{"formula": "Zr4SiN2", "sg": "Cmcm", "case": "(130) surface", "xc": "RPBE", "DFT-RPBE adsorption energy E_ads of H [eV]": -1.27}
{"formula": "Ag5InSn", "sg": "P2_1/m", "case": "slab: large", "xc": "RPBE", "remark": "relaxed again to a volume 8% larger than its try's", "DFT-RPBE adsorption energy E_ads of H [eV]": 0.347, "RPBE E_ad(CO) [eV]": 0.05, "relative adsorption energy E_ad(H) − E_ad(CO) at the RPBE level [eV]": 0.30}
{"formula": "CoNi2", "sg": "Immm", "case": "(110) surface", "xc": "RPBE", "DFT-RPBE adsorption energy E_ads of H [eV]": -0.39, "RPBE E_ad(CH3) [eV]": 0.81, "relative adsorption energy E_ad(H) − E_ad(CH3) at the RPBE level [eV]": -1.20}
{"formula": "kotulskite (PdTe)", "case": "(0001) slab, slab: large", "xc": "RPBE", "DFT-RPBE adsorption energy E_ads of H [eV]": 0.31, "DFT-RPBE adsorption energy E_ads of S [eV]": 0.01, "ΔE_H* − ΔE_S* (RPBE) [eV]": 0.30}
{"formula": "Ni2Pt3 (511)", "sg": "Cmmm", "case": "slab: large", "xc": "RPBE", "DFT-RPBE adsorption energy E_ads of H [eV]": -0.39, "DFT-RPBE adsorption energy E_ads of S [eV]": -1.507, "ΔE_H* − ΔE_S* (RPBE) [eV]": 1.12}
{"formula": "Ca8In3", "sg": "P-1", "case": "(001) surface", "xc": "RPBE", "DFT-RPBE adsorption energy E_ads of H [eV]": -0.94, "RPBE E_ad(CH3) [eV]": -0.11, "relative adsorption energy E_ad(H) − E_ad(CH3) at the RPBE level [eV]": -0.83}
{"formula": "Zr3NiO (010)", "sg": "Cmcm", "xc": "RPBE", "DFT-RPBE adsorption energy E_ads of H [eV]": -1.02}
{"formula": "ThNi2Si2", "sg": "I4/mmm", "case": "(103) surface", "xc": "RPBE", "DFT-RPBE adsorption energy E_ads of H [eV]": -0.30, "DFT-RPBE adsorption energy E_ads of S [eV]": -2.18, "ΔE_H* − ΔE_S* (RPBE) [eV]": 1.88}
{"formula": "CuAl2-type FeGe2 (101)", "case": "slab: large", "xc": "RPBE", "DFT-RPBE adsorption energy E_ads of H [eV]": 0.08, "DFT-RPBE adsorption energy E_ads of N [eV]": 0.91, "ΔE_H* − ΔE_N* (RPBE) [eV]": -0.825}
{"formula": "Ti3Ag2 (001)", "sg": "I4/mmm", "case": "slab: large", "xc": "RPBE", "DFT-RPBE adsorption energy E_ads of H [eV]": 0.40, "RPBE E_ad(OH) [eV]": 0.405, "relative adsorption energy E_ad(H) − E_ad(OH) at the RPBE level [eV]": -0.01}
{"formula": "La3Pd7Ge4", "sg": "C2/m", "xc": "RPBE", "DFT-RPBE adsorption energy E_ads of H [eV]": -0.10}
{"formula": "Co5Ga6 (001)", "sg": "Immm", "xc": "RPBE", "DFT-RPBE adsorption energy E_ads of H [eV]": -0.18, "RPBE E_ad(OH) [eV]": 0.30, "relative adsorption energy E_ad(H) − E_ad(OH) at the RPBE level [eV]": -0.49}
{"formula": "Ta4NbMo3 (001)", "sg": "Pmmm", "xc": "RPBE", "DFT-RPBE adsorption energy E_ads of H [eV]": -0.868}
{"formula": "LiNbO2", "sg": "P63/mmc", "case": "(0001) surface", "xc": "RPBE", "DFT-RPBE adsorption energy E_ads of H [eV]": 0.87}
{"formula": "La2Pd15Ag2 (11-20)", "sg": "R-3m", "xc": "RPBE", "DFT-RPBE adsorption energy E_ads of H [eV]": -0.35, "DFT-RPBE adsorption energy E_ads of S [eV]": -1.74, "ΔE_H* − ΔE_S* (RPBE) [eV]": 1.39}
{"formula": "Gd3Ni7B2 (0001)", "sg": "P6_3/mmc", "xc": "RPBE", "DFT-RPBE adsorption energy E_ads of H [eV]": -0.79, "DFT-RPBE adsorption energy E_ads of O [eV]": -2.59, "ΔE_H* − ΔE_O* (RPBE) [eV]": 1.80}